At the HSE level, Mg8N4H3F (space group R-3m) shows a strong optical absorption onset E_onset at 10 μm⁻¹ of 4.191 eV, an optical reflectivity at a wavelength of 589 nm of 12.70 %, a refractive index at a wavelength of 589 nm of 2.107, a k (589 nm) of 0.008, a refractive index at a wavelength of 193 nm of 2.293 and a k (193 nm) of 1.168.